Task: estimate the PBEsol + Landauer transport result for Cu at the Σ = 5 (310)[001] symmetric tilt grain boundary in bcc Mo (Mo-site substitution, solute areal density 3.19 nm⁻²) (remark: the same calculation in r2SCAN missed its lab check on pure metals' clean boundaries; the solute changed the boundary's structure; may not be converged).
Answer: change in specific resistance relative to the clean grain boundary 0.213 fΩ m², resistance-area product 0.851 fΩ m², ⟨R⟩, average electron reflection probability 51.9 % and Landauer G/A 0.6094 ×10¹⁵ S/m²

Task: estimate the r2SCAN + Landauer transport result for Ta at the Σ7 (21-30)[0001] symmetric tilt grain boundary in hcp Ru (substituting for Ru, 1.64 solute atoms per nm²) (remark: this method missed its lab check on pure metals' clean boundaries; may not be converged).
Answer: change in specific resistance relative to the clean grain boundary 0.064 fΩ m², resistance-area product 0.639 fΩ m², ⟨R⟩, average electron reflection probability 48.4 % and Landauer G/A 0.7569 ×10¹⁵ S/m²